Simulation summary

Calculations on YFe (P63/mmc) with r²SCAN+rVV10 yield a log moment slope with log volume of 0.73 and a hydrostatic bulk modulus of 58.5 GPa. Calculations on Ba2RhZrO6 (Fm-3m, #225) with r2SCAN yield a log moment slope with log volume of 0.14 and a hydrostatic bulk modulus of 171 GPa.